Simulation summary

Ge₂Si₃ (001) (space group C2/m), d_slab = 16.0 Å, hydrogen termination
functional: DFT (PBEsol)
ionization potential: 4.7 eV

CaFCl (space group P3m1), free-standing 2D crystal, layer count 1
functional: DFT-LDA
remark: doubtful
ionization potential: 6.3 eV

Sn₂Pt₂S₇Se (space group Cm), free-standing 2D crystal, 2L
functional: PBE+D3(BJ)
remark: doubtful
ionization potential: 6.1 eV

InTe (space group P6₃/mmc), free-standing 2D crystal, 2L
functional: PBE+D3(BJ)
ionization potential: 5.1 eV